Within GGA-PBEsol, YHoN2 (P4/mmm) is found to have an average volume per atom of 14 Å3/atom. RbCs4F5 (C2/m) was studied in GGA-PBE, where its lattice parameter a equals 14.17 Å, its b-axis lattice constant equals 4.268 Å, its cell parameter along the c axis equals 10.47 Å, its theoretical density equals 4.290 g/cm3, its avg. NN distance rNN equals 2.971 Å and its β (conventional cell) equals 119.5 degrees. Within GGA-PBE, Cd4PbSe5(1 0 0) surface (Imm2) (8.9 Å thick film) is found to have an E_vac − E_VBM of 5.2 eV. A boron-on-silicon substitution (B_Si) in Ga2CuSiN4 (P-6m2) (1 out of 4) was studied in GGA-PBEsol, where its lattice parameter a equals 3.172 Å, its cell parameter along the c axis equals 9.441 Å, its average nearest-neighbor distance at the 5-coordinate dopant site equals 2.056 Å and its volume change per atom equals -0.088 %.